DFT results

Compound, Symmetry, System, Method, Result
In₂GaS₄, No. 156, "neutral vacancy on the S sublattice (V_S) (next to 3 In), 28-atom cell", PBE+D3(BJ), density of states N(E) averaged over approximately EF ± 0.4 eV 0.274 states/eV per atom
Ge3C, R3m, -, r²SCAN, density of states N(E) averaged over approximately EF ± 0.4 eV 0.105 states/eV per atom
Co, No. 225, "Zn on a lattice site (Zn_Co), 1 in 27", PBEsol, density of states N(E) averaged over approximately EF ± 0.4 eV 1.094 states/eV per atom; near-EF spin polarization -60.71 %; net spin magnetisation per cell 41.4 Bohr magnetons; highest spin moment of any atom 1.637 Bohr magnetons
V2AlC MAX phase, P63/mmc, "neutral V vacancy, 32-atom cell", LDA, density of states N(E) averaged over approximately EF ± 0.4 eV 0.564 states/eV per atom
CuAlTe2, R-3m, "neutral Al-on-Te antisite, 28-atom cell", PBEsol, density of states N(E) averaged over approximately EF ± 0.4 eV 0.330 states/eV per atom
anti-CdI2-type Ta₂C, -, "N on the C site (N_C), 1 in 9", r²SCAN, density of states N(E) averaged over approximately EF ± 0.4 eV 0.260 states/eV per atom
Hf₂NbTi₅Si₈, No. 25, "Y on the Hf site (Y_Hf) (site 1 of 2), 1 in 4", r²SCAN, density of states N(E) averaged over approximately EF ± 0.4 eV 0.527 states/eV per atom
HfReSi, P31m, "neutral Hf-on-Re antisite, 27-atom cell", optB88-vdW, density of states N(E) averaged over approximately EF ± 0.4 eV 0.376 states/eV per atom
Hf3TiN4, Pm-3m, -, r²SCAN, density of states N(E) averaged over approximately EF ± 0.4 eV 0.353 states/eV per atom
Ni₂PAs, No. 12, "neutral vacancy on the Ni sublattice (V_Ni) (next to 2 As, 2 Ni and 4 P), 32-atom cell", PBEsol, density of states N(E) averaged over approximately EF ± 0.4 eV 0.490 states/eV per atom
fluorite-type NiSi₂, -, "Pd on the Ni site (Pd_Ni), 1 in 8", PBE, density of states N(E) averaged over approximately EF ± 0.4 eV 0.309 states/eV per atom
ZrCuSiAs, No. 129, "Ga on the Si site (Ga_Si), 25% Ga", PBEsol, density of states N(E) averaged over approximately EF ± 0.4 eV 0.213 states/eV per atom
HfTaC₂, No. 166, -, optB88-vdW, density of states N(E) averaged over approximately EF ± 0.4 eV 0.274 states/eV per atom
Si2CGe, R3m, "neutral Si-on-C antisite, 28-atom cell", PBEsol, density of states N(E) averaged over approximately EF ± 0.4 eV 0.264 states/eV per atom
TiMoCN, No. 156, "Si on the C site (Si_C) (site 2 of 2), 1 in 8", r²SCAN, density of states N(E) averaged over approximately EF ± 0.4 eV 0.473 states/eV per atom
Ta8C5, R-3m, "neutral C vacancy (site 3 of 3), 26-atom cell", r²SCAN, density of states N(E) averaged over approximately EF ± 0.4 eV 0.475 states/eV per atom